DFT results

We ran r²SCAN on the aluminum nitride AlN and found that its frequency of the lowest Γ-point optical mode (negative values denote imaginary frequencies) is 249.3 cm⁻¹ and its mean high-frequency relative permittivity is 4.201. Experimentally, it has an electronic permittivity of 4.6.
When In2NP (P-4m2) is calculated with MACE-MPA-0 (machine-learned potential), the frequency of the lowest Γ-point optical mode (negative values denote imaginary frequencies) is 77.80 cm⁻¹.
When the indium gallium nitride In2GaN3 (Pm) is calculated with GFN1-xTB (tight binding), the frequency of the lowest Γ-point optical mode (negative values denote imaginary frequencies) is 61.29 cm⁻¹.
When anti-K2NiF4-type Ca4P2O ((110)-plane biaxial strain: +1.5%) is calculated with LDA, the frequency of the lowest Γ-point optical mode (negative values denote imaginary frequencies) is 94.56 cm⁻¹.
When a two-dimensional crystal of copper tin oxide CuSnO2 (strained +1.6% along both in-plane axes) is calculated with PET-OMAD-S (machine-learned potential), the frequency of the lowest Γ-point optical mode (negative values denote imaginary frequencies) is 152.2 cm⁻¹.
When CoAl3 (P42/mnm) is calculated with SevenNet-l3i5 (machine-learned potential), the frequency of the lowest Γ-point optical mode (negative values denote imaginary frequencies) is 33.30 cm⁻¹.
We ran MACE-MPA-0 (machine-learned potential) on the potassium aluminum titanium oxide KAlTi2O6 (Amm2) and found that its frequency of the lowest Γ-point optical mode (negative values denote imaginary frequencies) is 93.16 cm⁻¹.
When the gallium arsenide GaAs (-2.4% biaxial strain in (001), no Poisson relaxation) is calculated with PET-OMat-S (machine-learned potential), the frequency of the lowest Γ-point optical mode (negative values denote imaginary frequencies) is 266.3 cm⁻¹.
When the zirconium titanium silicide ZrTi3Si4 (Cc) is calculated with PET-MAD-S 1.6 (machine-learned potential), the frequency of the lowest Γ-point optical mode (negative values denote imaginary frequencies) is 154.1 cm⁻¹.
When the Co-Ag-Al compound Co2AgAl2 (R-3m) is calculated with EAM (force field) (remark: doubtful: it relaxed to a cell whose proportions differ from the given one's by over 8%), the frequency of the lowest Γ-point optical mode (negative values denote imaginary frequencies) is 52.82 cm⁻¹.
We ran PBE on RbPb2PBr2 (P-6m2) ((0001)-plane biaxial strain: -1%) and found that its frequency of the lowest Γ-point optical mode (negative values denote imaginary frequencies) is 35.29 cm⁻¹.
We ran PET-OMat-S (machine-learned potential) on the gallium yttrium nitride GaYN2 (P-4m2) and found that its frequency of the lowest Γ-point optical mode (negative values denote imaginary frequencies) is 160.9 cm⁻¹.
When the gallium nitride GaN is calculated with PBE, the frequency of the lowest Γ-point optical mode (negative values denote imaginary frequencies) is 136.0 cm⁻¹ and the mean high-frequency relative permittivity is 5.972. When it is measured, the electronic permittivity is 5.4 (wurtzite).
We ran MACE-MPA-0 (machine-learned potential) on the lanthanum ytterbium aluminum oxide LaYbAl2O6 (P-3m1) and found that its frequency of the lowest Γ-point optical mode (negative values denote imaginary frequencies) is 65.02 cm⁻¹.
We ran PBEsol on Rb2O6IBr (Cm) (on the lattice of Cs2O6IBr) and found that its frequency of the lowest Γ-point optical mode (negative values denote imaginary frequencies) is 39.59 cm⁻¹, its mean high-frequency relative permittivity is 3.080 and its directionally averaged long-wavelength refractive index is 1.755.
We ran PBEsol on Sc2GaN3 (P-3m1) (-2.4% uniaxial strain along [11-20], other dimensions held) and found that its frequency of the lowest Γ-point optical mode (negative values denote imaginary frequencies) is 114.5 cm⁻¹.
We ran Stillinger-Weber (force field) on Zn2STe (R3m) (under uniaxial strain of +2.25% in the [0001] direction, other dimensions fixed) and found that its frequency of the lowest Γ-point optical mode (negative values denote imaginary frequencies) is 84.63 cm⁻¹.
When the indium scandium aluminum nitride In3ScAl2N6 (P31m) is calculated with PET-OMat-S (machine-learned potential), the frequency of the lowest Γ-point optical mode (negative values denote imaginary frequencies) is 133.2 cm⁻¹.
When IrNiGeSi (Pm) is calculated with SevenNet-0 (machine-learned potential) (remark: doubtful: it relaxed to a cell whose proportions differ from the given one's by over 8%), the frequency of the lowest Γ-point optical mode (negative values denote imaginary frequencies) is 76.86 cm⁻¹.
When the magnesium telluride MgTe3 (P-42_1m) is calculated with PET-OMat-S (machine-learned potential), the frequency of the lowest Γ-point optical mode (negative values denote imaginary frequencies) is 30.85 cm⁻¹.
We ran PBE on the mercury zinc telluride HgZnTe2 (P-4m2) ((110)-plane biaxial strain: +3%) and found that its frequency of the lowest Γ-point optical mode (negative values denote imaginary frequencies) is 31.53 cm⁻¹.
When the Ag-Co-Al compound AgCoAl (I4mm) (+4.5% biaxial strain in (001), no Poisson relaxation) is calculated with PBEsol, the frequency of the lowest Γ-point optical mode (negative values denote imaginary frequencies) is 111.9 cm⁻¹.
We ran MACE-MPA-0 (machine-learned potential) on the titanium tantalum carbide TiTaC2 (Pmmn) (+2.4% [100] uniaxial strain) and found that its frequency of the lowest Γ-point optical mode (negative values denote imaginary frequencies) is 114.0 cm⁻¹.
When a two-dimensional crystal of NbSeTe is calculated with PBEsol, the frequency of the lowest Γ-point optical mode (negative values denote imaginary frequencies) is -89.31 cm⁻¹.
When BiAgSeTe (R3m) is calculated with PET-OMat-S+D3(BJ) (machine-learned potential), the frequency of the lowest Γ-point optical mode (negative values denote imaginary frequencies) is 68.04 cm⁻¹.
We ran PET-OMat-S (machine-learned potential) on MnNiAgGe (F-43m) and found that its frequency of the lowest Γ-point optical mode (negative values denote imaginary frequencies) is 103.3 cm⁻¹.
We ran MACE-MPA-0 (machine-learned potential) on In3GaPSb3 (Pmm2) ((001)-plane biaxial strain: +1.5%) and found that its frequency of the lowest Γ-point optical mode (negative values denote imaginary frequencies) is 43.41 cm⁻¹.
We ran MACE-MPA-0 (machine-learned potential) on FePtNi2 (P3m1) and found that its frequency of the lowest Γ-point optical mode (negative values denote imaginary frequencies) is 74.76 cm⁻¹.
When the hafnium scandium nitride HfSc3N4 (Pm-3m) is calculated with r²SCAN, the frequency of the lowest Γ-point optical mode (negative values denote imaginary frequencies) is 198.4 cm⁻¹.
We ran PET-MAD-S 1.6 (machine-learned potential) on PbGe5Si10 (P1) and found that its frequency of the lowest Γ-point optical mode (negative values denote imaginary frequencies) is 55.22 cm⁻¹.
When the tin silicide SnSi3 (R3m) (lattice fixed to that of GeSi3) is calculated with PBE, the frequency of the lowest Γ-point optical mode (negative values denote imaginary frequencies) is 49.06 cm⁻¹.
We ran PET-OMat-S (machine-learned potential) on Mn3Co3AsP2 (P-62m) and found that its frequency of the lowest Γ-point optical mode (negative values denote imaginary frequencies) is 127.8 cm⁻¹.